With r2SCAN, we obtain for Sr2AgZn3 (Cm) a σ_abs/V for a small spherical nanoparticle in water at λ = 400–700 nm of 22 μm²/μm³ and a σ_abs/V for a small spherical nanoparticle in water at λ = 700–1350 nm of 5.6 μm²/μm³.
Calculations on La₃Ni₂Si₃ (Cmcm, no. 63) with r2SCAN yield a Ni-site Vzz of 6.87 ×10²¹ V/m², an EFG asymmetry parameter η at the Ni site of 0.03, a modulus of the nickel nuclear quadrupole coupling e²Qq/h of 26.9 MHz and a highest Ni NQR frequency of 13.5 MHz.
With r2SCAN+rVV10, we obtain for ruthenium(III) bromide (RuBr₃) (Pmmn, no. 59) an energy above hull (E_hull) of 0.0 meV/atom, an atomisation energy per atom of 3.19 eV per atom and a volumetric mass density of 5.35 g/cm^3. In experiments on it, the density is 5.42 g/cm³ (single crystal, directly measured density).
With HSE06, we obtain for Cs₃UI₂Cl₆ (C2/m, no. 12) a calculated direct band gap of 1.71 eV.
Calculations on Rh₄Ge₃Sb (Pm, no. 6) with r2SCAN yield an Im ε_inter at ħω = 3 eV of 16 and an Im ε_inter at ħω = 5 eV of 13.
Calculations on BiCdO₂Br (P2₁/m, no. 11) with r2SCAN+rVV10 yield a splitting of the top two valence bands of 0.42 eV.
With r2SCAN, we obtain for BaZrSi₂O₇ (C2, no. 5) an electron m* at 16° relative to [101] of 2.0 m₀, an electron m* at 8° relative to [101̄] of 3.9 m₀ and an electron effective mass me* along the b direction of 5.4 m₀.
With r2SCAN, we obtain for Y₈CuSe₇ (Fm3̄m, no. 225) an Y 4d PDOS at EF (states/eV/Y atom) of 0.87, a Cu 3d PDOS at EF (states/eV/Cu atom) of 0.11 and a Se 4p PDOS at EF (states/eV/Se atom) of 0.10.
With r2SCAN+U, we obtain for Ti₂O₃F (Pmn2₁, no. 31) a density of states at the Fermi level of 0.24 per eV per atom.
Calculations on Co₂NiPtN (P4/mmm, no. 123) with r2SCAN yield an Im ε_inter at ħω = 3 eV of 10 and an Im ε_inter at ħω = 5 eV of 9.3.
Calculations on Ti₂Ta₂NbB₆ (Cmmm, no. 65) with r2SCAN yield a Re(ε) at 633 nm of 1.7 and an imaginary permittivity ε″ at 633 nm of 20.
With r2SCAN+U, we obtain for PbIn₂NpBr₈ (P2/m, no. 10) a total magnetic moment per atom of 0.25 μB per atom.
Calculations on MgAg₅ (P6̄2m, no. 189) with r2SCAN yield a rigidity modulus of 29.0 GPa, a Young's modulus of elasticity of 78.7 GPa, a Poisson's ratio σ of 0.36, a volumetric mass density of 8.96 g/cm^3, a B of 92.8 GPa and an elastic anisotropy index Aᵁ of 0.42.
With r2SCAN, we obtain for Ca₂MgS₃ (P3̄m1, no. 164) a band-gap shift per unit pressure of -36.0 meV/GPa, a calculated derivative of the band gap with respect to ln V of 2.40 eV, a calculated derivative of the smallest direct gap with respect to ln V of 1.07 eV and a B of 66.5 GPa.
Calculations on Cr₂Ti₃Nb(PO₄)₆ (P1, no. 1) with r2SCAN+U yield a C44 of 56.0 GPa, a C55 of 48.9 GPa, a C66 of 51.9 GPa, a C14 of -9.4 GPa, a C15 of 14.7 GPa and a C16 of 3.9 GPa.
With r2SCAN with spin–orbit coupling, we obtain for vacancy-ordered double perovskite Rb2PtBr6 (Fm-3m) a magnitude of the valence-band spin splitting of 0.00 meV, a valence-band spin-splitting constant of 0.00 eV Å, a conduction-band spin splitting Δc of 0.00 meV and a spin-splitting parameter α of the conduction band of 0.00 eV Å.